{"compound": "Al5Cu3NiCo", "space_group": "P4mm", "system": "Ga at the Al position (GaAl) (site 5 of 5), sublattice concentration 1/20", "method": "PBEsol+DMFT", "maximum dynamically screened moment of a d shell in the paramagnetic state [μB]": 0.292, "maximum instantaneous local moment of a d shell [μB]": 1.323}
{"compound": "GaPdO2(11-20)", "space_group": "R-3m", "system": "4.4 Å thick", "method": "PBEsol+DMFT", "maximum dynamically screened moment of a d shell in the paramagnetic state [μB]": 0.339, "maximum instantaneous local moment of a d shell [μB]": 0.914, "quasiparticle mass renormalisation": 1.907}
{"compound": "ruthenium monosulfide (RuS)", "space_group": "P4/nmm", "method": "PBEsol+DMFT", "maximum dynamically screened moment of a d shell in the paramagnetic state [μB]": 0.024, "maximum instantaneous local moment of a d shell [μB]": 1.535, "quasiparticle mass renormalisation": 1.133}
{"compound": "FeRhCoGa", "space_group": "F-43m", "system": "Zn substituting for Ga, 1 in 8", "method": "PBEsol+DMFT", "maximum dynamically screened moment of a d shell in the paramagnetic state [μB]": 2.779, "maximum instantaneous local moment of a d shell [μB]": 2.945}
{"compound": "Co2SrGeP", "space_group": "I4mm", "system": "Pb at the Ge position (PbGe), sublattice concentration 1/5", "method": "PBEsol+DMFT", "maximum dynamically screened moment of a d shell in the paramagnetic state [μB]": 0.151, "maximum instantaneous local moment of a d shell [μB]": 1.391}
{"compound": "Mn4AlC2As", "space_group": "P-6m2", "system": "N substituting for C, 1 in 8", "method": "PBEsol+DMFT", "maximum dynamically screened moment of a d shell in the paramagnetic state [μB]": 1.415, "maximum instantaneous local moment of a d shell [μB]": 2.333}
{"compound": "Pt2CoFe9", "space_group": "P4/mmm", "method": "PBEsol+DMFT", "maximum dynamically screened moment of a d shell in the paramagnetic state [μB]": 2.340, "maximum instantaneous local moment of a d shell [μB]": 2.639}
{"compound": "GeCr2VSe6", "space_group": "R3", "system": "neutral vanadium monovacancy (v_V), cell size N_atoms = 40", "method": "PBEsol+DMFT", "maximum dynamically screened moment of a d shell in the paramagnetic state [μB]": 3.285, "maximum instantaneous local moment of a d shell [μB]": 3.506}
{"compound": "PtNi5Ga2", "space_group": "I4/mmm", "system": "Al substituting for Ga, 1 in 8", "method": "PBEsol+DMFT", "maximum dynamically screened moment of a d shell in the paramagnetic state [μB]": 0.205, "maximum instantaneous local moment of a d shell [μB]": 1.016}
{"compound": "Ti6CN2O3", "space_group": "C2/m", "system": "(100) surface, 6.4 Å film", "method": "PBEsol+DMFT", "maximum dynamically screened moment of a d shell in the paramagnetic state [μB]": 0.196, "maximum instantaneous local moment of a d shell [μB]": 1.503, "quasiparticle mass renormalisation": 1.255}
{"compound": "FeZr3(100)", "space_group": "Cmcm", "system": "4.9 Å thick", "method": "PBEsol+DMFT", "maximum dynamically screened moment of a d shell in the paramagnetic state [μB]": 1.791, "maximum instantaneous local moment of a d shell [μB]": 2.329, "quasiparticle mass renormalisation": 2.035}
{"compound": "SnNiPdTi", "space_group": "F-43m", "system": "neutral Pd monovacancy (VPd), cell size N_atoms = 32", "method": "PBEsol+DMFT", "maximum dynamically screened moment of a d shell in the paramagnetic state [μB]": 0.156, "maximum instantaneous local moment of a d shell [μB]": 1.647}
{"compound": "GaFeMn", "space_group": "I4mm", "method": "PBEsol+DMFT", "maximum dynamically screened moment of a d shell in the paramagnetic state [μB]": 0.720, "maximum instantaneous local moment of a d shell [μB]": 2.170}
{"compound": "BaPdO3", "space_group": "C2/m", "method": "PBEsol+DMFT", "maximum dynamically screened moment of a d shell in the paramagnetic state [μB]": 0.000, "maximum instantaneous local moment of a d shell [μB]": 1.110}
{"compound": "CrMg3N4", "space_group": "Pmn2_1", "system": "Si at the N position (SiN) (site 1 of 3), x_Si = 6.25%", "method": "PBEsol+DMFT", "maximum dynamically screened moment of a d shell in the paramagnetic state [μB]": 1.057, "maximum instantaneous local moment of a d shell [μB]": 1.958}
{"compound": "SnVS3Te", "space_group": "P3m1", "system": "neutral native S interstitial (S_i), cell size N_atoms = 24", "method": "PBEsol+DMFT", "maximum dynamically screened moment of a d shell in the paramagnetic state [μB]": 1.964, "maximum instantaneous local moment of a d shell [μB]": 2.462}